First-principles data

W (tungsten) (Im-3m), ordered Al-for-W substitution (1 per 16 W sites), charge-neutral W15Al cell with Pm-3m symmetry by r2SCAN => average lattice parameter a referred to the host unit cell 3.159 Å
a Ga dangling bond (backed by three N) with added NH2 near the interface of Al2SiO5 on GaN(0001), 0.8 Å into the GaN from interface 1, the Ga face, (0001), of GaN against Al2SiO5 by r2SCAN (remark: one site in one model; the passivant also bonds to other atoms; its depth differs with its charge; this method missed its lab check) => equilibrium N-H bond length, charge state 0 1.013 Å, N-H stretch harmonic vibrational frequency in the 0 charge state 3518 cm-1, fundamental N-H stretch frequency (anharmonic), charge state 0 3367 cm-1, harmonic vibrational frequency of the N-D stretch, charge 0 2571 cm-1, anharmonic N-D stretch wavenumber at charge state 0 2489 cm-1
Cu (Fm-3m), cleavage through a sheet of Ru on Cu sites in the (111) plane, 6.03 Ru per nm² or 1 per 3 primitive cells of the plane, neutral cell, cut between atomic planes 2.06 Å apart, with Ru in the crystal before cleaving by r2SCAN => net Bader charge of ruthenium -0.22 e, closest Ru-Cu contact 2.527 Å, atomic magnetic moment of ruthenium 0.81 Bohr magnetons, expansion perpendicular to the sheet 0.11 Å
Ga-Zn-O in the amorphous phase (Ga:Zn at. ratio 1:5), Zn atom (bonded to 4 O; to 5 O without the defect; 2.64 Å from the defect) at interstitial H (charge -1; as H on metal; nearest metals Zn at 1.8 Å, Zn at 1.8 Å, Zn at 2.6 Å, Zn at 2.8 Å and Zn at 2.8 Å) by HSE06 on r2SCAN geometries (remark: such values missed their lab check; a learned potential made the glass; usually not the lowest form at this charge; the sign means little, as η is near 1) => nuclear quadrupole coupling constant C_Q of ⁶⁷Zn -28.7 MHz
In-Ga-O in the amorphous phase (In:Ga at. ratio 1:2), O atom (bonded to 3 In and 1 Ga; 3.69 Å from the defect) at interstitial H (charge +1; as a hydroxyl; nearest metals Ga at 2.3 Å, In at 2.4 Å, In at 2.6 Å, Ga at 2.7 Å and In at 2.9 Å) by LAK on r2SCAN geometries (remark: such values missed their lab check; a learned potential made the glass) => ¹⁷O quadrupolar coupling constant C_Q 1.21 MHz
otherwise H-covered Si(110), band of the bend of SiH bonded to three Si (4 modes per cell) beside the reacting site before the step SiH2Cl2(g) → SiH2Cl* + Cl* (at two bonded surface atoms (bare Si and bare Si)), 1.3 nm² cell by r2SCAN+rVV10 => ν̃_harm of the band's lowest-wavenumber component 605 cm-1, highest harmonic normal-mode frequency within the band 642 cm-1
perovskite-type SrHfO3 in which tin replaces 6 of the hafnium atoms in 8 formula units, single SQS realization, relaxed to zero stress then held at constant strain, P-1 symmetry, a ≤ b ≤ c in the pseudocubic frame, monodomain state at 0 K by LDA (remark: the same calculation in r2SCAN+rVV10 missed its lab check) => Tr(ε_static)/3 18.0, static dielectric constant along a 18.5, b-axis static k value 17.4, static ε_r along c 18.0
a Si dangling bond (backed by three Si) with added SH near the interface of HfSiO4 on Si(001), 0.6 Å into the Si from interface 2, the lower (001) face of Si against HfSiO4 by HISS (remark: one site in one model; the site was built around H, so may be tight; a lower structure may be missing; its depth differs with its charge; not checked against measurements) => passivation reaction energy (negative if exothermic) exchanging atoms with orthorhombic S8 and H2 molecules (Fermi level at mid-gap of Si) -1.71 eV, ΔE_pass (from H2S, 1/2 H2 released, E_F at Si midgap, negative if exothermic) -1.22 eV
bare TiN(100), reaction NH3 → NH2* + H* (dissociative adsorption), 1.16 nm² cell by transition-state theory on RPBE//r2SCAN+rVV10 (remark: r2SCAN+rVV10 missed its lab check on barriers; its electronic state is in doubt) => log rate (base 10, s⁻¹ per free site) with the gas at 1 Torr as the initial state, at 200 °C -4.9, log rate (base 10, s⁻¹ per free site) with the gas at 1 Torr as the initial state, at 300 °C -3.6, log rate (base 10, s⁻¹ per free site) with the gas at 1 Torr as the initial state, at 400 °C -2.7, log10 of the surface reaction rate constant in s⁻¹, starting from the adsorbed state, at 100 °C -0.9, log10 of the surface reaction rate constant in s⁻¹, starting from the adsorbed state, at 200 °C 1.8, log10 of the surface reaction rate constant in s⁻¹, starting from the adsorbed state, at 300 °C 3.6
Al(CH3)2Cl coadsorbed with a pre-existing acetylacetonate adlayer (2.5 acac per nm²) on an Al/Sc-terminated Al3Sc(111) slab, 2.03 nm² cell, acac: acetylacetonate by optB88-vdW//rev-vdW-DF2 (remark: the same calculation in rev-vdW-DF2 missed its lab check on clean surfaces) => energy of adsorption (negative = exothermic) -1.48 eV
wurtzite zinc oxide, Pt dopant on a Zn site (Pt_Zn), μ_tot(q = +2) = 2 μB, μ_tot(q = +1) = 1 μB by HSE06 (remark: the spin is unsure; such values missed their lab check) => reorganization energy in charge state +2, from the optimized geometry of charge state +1 0.82 eV, Huang–Rhys S of the final charge state +2 after a vertical transition at the geometry of charge state +1 51, energy of the effective phonon mode at charge +2, 1D configuration coordinate for the +2/+1 transition 13 meV, reorganization energy in charge state +1, from the optimized geometry of charge state +2 1.05 eV, Huang–Rhys S of the final charge state +1 after a vertical transition at the geometry of charge state +2 48, energy of the effective phonon mode at charge +1, 1D configuration coordinate for the +2/+1 transition 19 meV
amorphous In-Ga-Zn oxide (In:Ga:Zn = 3:1:2), O atom (bonded to 1 In and 2 Ga; 2.68 Å from the defect) at an O vacancy with one H 2.8 Å away (charge -1; as H on metal; the missing O was bonded to 2 In, 1 Ga and 1 Zn; the metals nearest to the vacant site are In at 1.5 Å, In at 2.1 Å, Zn at 2.2 Å, Ga at 2.2 Å and Ga at 3.4 Å) by LAK on r2SCAN geometries (remark: such values missed their lab check; a learned potential made the glass; metals trap two of the electrons, and in HSE06 such forms are almost never as stable as charge +1) => ¹⁷O quadrupolar coupling constant C_Q 4.92 MHz
GaN(0001), with three F for every four top Ga atoms, reaction Ga(hfac)2* + F* + Hhfac(g) → Ga(hfac)3* + HF(g) at a top Ga atom (originally bonded to 3 N and 3 F), 1.40 nm² cell by ωB97M-V//r2SCAN+rVV10 (remark: not checked against measurements; a state may be metastable; crowded by its periodic images; the polar slab has an unscreened field) => ΔE_rxn for the ligand-uptake step -0.84 eV
clean InAs(110), reaction H2Se(g) → SeH* + H* (dissociative adsorption; SeH goes to the In atom and H to the As atom) at two bonded surface atoms (bare In and bare As), 1.57 nm² cell by HSE06-D3(BJ)//r2SCAN+rVV10 (remark: r2SCAN+rVV10 missed its lab check on barriers) => ΔE‡ (from the adsorbed state) 0.84 eV, saddle-point energy relative to the separated reactants -0.12 eV, reverse reaction barrier 1.08 eV
In-Zn-O in the amorphous phase (In:Zn at. ratio 1:2), Zn atom (bonded to 4 O at 1.90 to 2.02 Å), defect-free, melt-quenched sample 3 by r2SCAN (remark: such values missed their lab check; a learned potential made the glass) => nuclear quadrupole coupling constant C_Q of ⁶⁷Zn -10.5 MHz, EFG asymmetry parameter η 0.44
one N2 molecule on free-standing monolayer h-BN with a four-atom pore (one N and its three nearest neighbours) whose 6 edge atoms are each terminated by one H by transition-state theory on HSE06-D3(BJ) on r2SCAN+rVV10 geometries (remark: not checked against measurements; rough, by a factor of ten or more; no tunnelling) => log10 of the through-sheet barrier-crossing rate (s⁻¹ per pore, from the gas phase at 1 bar, 25 °C) -21.2, log10 of the through-sheet barrier-crossing rate (s⁻¹ per pore, from the gas phase at 1 bar, 400 °C) -6.5
ordered Hf0.5Zr0.5O2 (Pc), La dopant on a Hf site (La_Hf), μ_tot(q = +2) = 3 μB, μ_tot(q = +1) = 2 μB by r2SCAN (remark: the same atoms are lower as another defect; the spin is unsure; one charge would lose its carrier to a band; such energies were too low in their lab check) => vertical emission energy for radiative capture of an electron by the defect in charge state +2 3.91 eV
initially bare GaAs(110), after adsorbing 3.0 H per nm², removal of one surface atom as GaH(g), 1.35 nm² cell by RPBE//r2SCAN+rVV10 (remark: not checked against measurements; an upper bound) => lowest removal energy found among the sites, with any ligands supplied by the surface 2.79 eV
amorphous phase of In-Ga-Zn-O with 1:3:2 cation stoichiometry, O atom (bonded to 3 Ga and 1 Zn; 3.67 Å from the defect) at interstitial H (charge +1; as a hydroxyl; nearest metals Ga at 2.5 Å, Ga at 2.5 Å, Ga at 3.3 Å, Zn at 3.4 Å and Ga at 3.5 Å) by r2SCAN (remark: not checked against measurements; a learned potential made the glass; without the cell's charged background, about 0.2 eV higher per unit of positive charge; with the core hole its sign may differ) => initial-state O 1s binding energy relative to the average for oxygen in the defect-free film 0.89 eV, ΔE_B(O 1s, initial state) with respect to the same site in the defect-free cell 0.15 eV
amorphous In-Ga-Zn oxide (In:Ga:Zn = 2:1:2), Ga atom (bonded to 4 O; 3.25 Å from the defect) at an O vacancy (charge +2; the missing O was bonded to 1 In, 1 Ga and 1 Zn; nearest metals Ga at 1.9 Å, Zn at 2.0 Å, In at 2.6 Å, Ga at 3.3 Å and Ga at 3.3 Å) by HSE06 on r2SCAN geometries (remark: such values missed their lab check; a learned potential made the glass; includes a lasting rearrangement of the glass) => nuclear quadrupole coupling constant C_Q of ⁷¹Ga 17.8 MHz
HfO2(001) (monoclinic, hydroxylated, bridging OH at 7.6 nm⁻²), surface Hf atom (bonded to 6 O, and to N of the adsorbate; 0.9 Å below the adsorbate-free surface's top heavy atom) beside the adsorbed product of the step O-H* + O-Hf(C5H5)(NMe2)2* → (O)2Hf(C5H5)(NMe2)* + HNMe2 (earlier: HfCp(NMe2)3 binds at O-H and loses NMe2 as HNMe2), at a coverage of 0.95/nm² by HSE06 ΔSCF on r2SCAN+rVV10 geometries (remark: its lab check passed, but had no case like this; its calibration, in a metal, may not carry over; the product may have lower forms; less sure for a transition metal in a compound) => binding energy E_b of the hafnium 4f7/2 level with respect to the vacuum level of the surface without adsorbates (calibrated to one measured line) 21.34 eV
ZrSiO4 (I41/amd), Hf on Si's site by HSE06 (remark: this charge state isn't settled) => nearest-neighbour Hf–O distance, charge state +3 1.91 Å, distance of the Hf atom from the lattice site, charge +3 1.46 Å, nearest-neighbour Hf–O distance, charge state 0 1.89 Å, distance of the Hf atom from the lattice site, charge 0 0.00 Å
In-Zn-O in the amorphous phase (In:Zn at. ratio 1:5), O atom (bonded to 3 Zn; 3.67 Å from the defect) at interstitial H (charge +1; as a hydroxyl; nearest metals In at 2.5 Å, Zn at 2.5 Å, Zn at 2.6 Å, Zn at 2.8 Å and Zn at 2.8 Å) by LAK on r2SCAN geometries (remark: such values missed their lab check; a learned potential made the glass; includes a lasting rearrangement of the glass) => ¹⁷O quadrupolar coupling constant C_Q 4.11 MHz
4H-silicon carbide, P-H pair (P_C–H_i), cubic-like C lattice site (k), N↑ − N↓ = 0 at charge +2 and 1 at charge +1 (moments in μB), local-minimum but not lowest-energy structure at charge +1 by HSE06 (remark: one charge is never the lowest (negative U); it has rearranged away from the named sites; the pair isn't bound at some charges) => mass-weighted lattice relaxation ΔQ between the +2 and +1 charge states 1.80 amu^½ Å, largest single-atom relaxation between charge states +2 and +1 0.66 Å